We ran DFT-HSE06 on Li2HgSnSeTe3 (Cm) and found that its minimum distance from Se to its nearest neighbors is 2.526 Å and its longest Se–X distance (X = first-shell neighbor) is 2.761 Å.
We ran r2SCAN+rVV10 on Ge2TeSe4S2 (C2) and found that its minimum distance from Se to its nearest neighbors is 2.553 Å and its longest Se–X distance (X = first-shell neighbor) is 2.780 Å.